Simulation summary

Task: estimate the OFR2 result for magnesium aluminum gallium oxide (Mg3AlGaO6) (R3m).
Answer: formation energy per atom -2.5 eV atom⁻¹

Q: What does PET-MAD-S 1.6 (machine-learned potential) give for Bi2InSe4Cl (C2/m) (remark: doubtful: it relaxed to a cell whose proportions differ from the given one's by over 8%)?
A: The formation energy per atom is -0.6 eV atom⁻¹.

Q: What does r2SCAN meta-GGA give for potassium yttrium sulfide (KYS2) (P-3m1)?
A: The formation energy per atom is -2.2 eV atom⁻¹.

Task: estimate the SOGGA result for Cu5SbTe2 (I4/mmm) (remark: doubtful: it includes the strain energy of another functional's geometry).
Answer: formation energy per atom 0.0 eV atom⁻¹

Q: What does rMS-RPBEl give for PbSWO6 (P3)?
A: The formation energy per atom is -1.4 eV atom⁻¹.

Q: What does r2SCAN meta-GGA give for In4AlAs3Sb2 (R3m)?
A: The formation energy per atom is -0.3 eV atom⁻¹.

Task: estimate the r2SCAN+SOC result for niobium gallium carbide (Nb2GaC) (R3m).
Answer: formation energy per atom -0.6 eV atom⁻¹

Task: estimate the DFT-LDA result for NbPd (Pmma).
Answer: formation energy per atom -0.3 eV atom⁻¹

Q: What does MACE-MPA-0 (machine-learned potential) give for CaMgZn2Al (I-4m2)?
A: The formation energy per atom is -0.2 eV atom⁻¹.

Q: What does HSE06 hybrid DFT give for Ir4Sb4Se3S (R3)?
A: The formation energy per atom is -0.6 eV atom⁻¹.

Task: estimate the rVV10 result for bismuth selenide (BiSe2) (P-1).
Answer: formation energy per atom -0.3 eV atom⁻¹

Task: estimate the DFT (PBEsol) result for IrNiSn4 (P4/mmm).
Answer: formation energy per atom -0.3 eV atom⁻¹